DFT results

LuScCu2O2Se2 (P4mm, #99) by DFT (PBEsol) => elastic tensor component C33 128.9 GPa, elastic tensor component C44 17.54 GPa, median ħω of optical transitions 4.713 eV, Poisson's ratio (Voigt–Reuss–Hill average) 0.343, longitudinal wave velocity of the polycrystalline aggregate 4.396 km s⁻¹, S-wave velocity of the polycrystalline material 2.151 km s⁻¹
rhombohedral BaTiO3 (R3m) by r2SCAN meta-GGA => calculated Eg^dir 3.245 eV; vs experiment: BaTiO3 (P4mm): smallest direct gap 3.05 eV (298 K, optical absorption)
Mn2Pd3Ni3 (Pmmm) by SevenNet-l3i5 (machine-learned potential) => softest optical mode frequency at q = 0 (negative if unstable) 92.53 cm^-1
Ta4Au (Fmmm, #69) by DFT (PBEsol) => near-Fermi-level density of states (DOS, window half-width ≈ 0.2 eV) 0.970 states/eV per atom
Pb3Sn2HgTe6 (C2/m, #12) by HSE12 => V/N 32.5 Å³/atom
PtTiGeSi (P4mm) by r2SCAN meta-GGA => near-Fermi-level density of states (DOS, window half-width ≈ 0.2 eV) 0.658 states/eV per atom, mean magnitude of the group velocity on the Fermi surface 4.346 10⁵ m/s
CV2 (P-3m1), +2% biaxial strain in the (11-20) plane, other dimensions held by r2SCAN meta-GGA (remark: doubtful: the average over energy may be far from the value at the Fermi level itself, and can even change the other way) => near-Fermi-level density of states (DOS, window half-width ≈ 0.2 eV) 0.421 states/eV per atom
MoRu2Zn (Fm-3m, #225) by DFT (PBEsol) => elastic tensor component C44 119.3 GPa, Poisson's ratio (Voigt–Reuss–Hill average) 0.333, longitudinal wave velocity of the polycrystalline aggregate 6.084 km s⁻¹, S-wave velocity of the polycrystalline material 3.044 km s⁻¹, elastic Debye temperature θD 423.9 K